## the reaction SiHCH3* → CH3* + SiH* on Ru(0001)
RPBE//rev-vdW-DF2 results
remark: not checked against measurements; a bond is so stretched that an adsorbate may be little more than its pieces
reaction energy (each species adsorbed separately): 0.73 eV

## amorphous In-Ga-Zn oxide (In:Ga:Zn = 1:1:2), O atom (bonded to 2 In and 2 Zn at 2.02 to 2.26 Å), defect-free, quenched sample 2
r²SCAN with semicore states results
remark: such values missed their lab check; a learned potential made the glass; the sign means little, as η is near 1
quadrupole coupling C_Q of ¹⁷O: 3.07 MHz

## hexagonal Ti (space group P6₃/mmc, no. 194), boron interstitial defect, ground-state configuration, B adjacent to 6 Ti
r2SCAN meta-GGA results
vibrational energy ħω of B in the fixed host (lowest of three modes): 69 meV
vibrational energy ħω of B in the fixed host (middle of three modes): 69 meV
vibrational energy ħω of B in the fixed host (highest of three modes): 74 meV

## H_i in low-density a-InGaZnO₄ (ρ = 5.53 g/cm³)
HSE06 hybrid DFT results
remark: a learned potential made the glass; not checked against measurements; in r2SCAN it would probably ionise first at some sites
standard deviation over sites of the lowest single-hop barrier (charge -1, H moves among the metals): 0.44 eV